- bare monoclinic ZrO2(-111), surface Zr atom (bonded to 6 O, and to N of the adsorbate; 0.8 Å below the adsorbate-free surface's top heavy atom) beside intact adsorbed SiMe3(NMe2), coverage 0.75 per nm²: r2SCAN ΔSCF on r2SCAN+rVV10 geometries (remark: its lab check passed, but had no case like this; its calibration, in a metal, may not carry over; less sure for a transition metal in a compound) Zr 3d5/2 XPS binding energy referred to the vacuum level of the surface before adsorption and calibrated to a single measured peak 186.62 eV